In diffusion in the Ru bulk / PBEsol (remark: the same calculation in r2SCAN missed its lab check) / energy difference between substitutional In and the most stable state of In there: 0.00 eV / relative energy of the substitutional In–vacancy pair on Ru sites, referenced to the most stable In state there: 2.49 eV